DFT results

| Compound | Symmetry | measured | Theory | Density [g/cm^3] | E_hull (compound itself excluded from the hull) [meV/atom] | E_coh [eV/atom] |
|---|---|---|---|---|---|---|
| OsP₄ | C222₁, orthorhombic | OsP4 (r (CdP4 type), P21/c): density 6.78 g/cm³ (298 K, X-ray density) | r²SCAN | 6.67 | 35 | 4.76 |